Within GFN1-xTB (tight binding), orthorhombic Ti₃HfO₈ (Immm) (+2% uniaxial strain along [010], other dimensions held) is found to have a total energy per atom referenced to zero strain of 2.947 meV per atom and a σ (uniaxial, tension positive) of 4.726 GPa.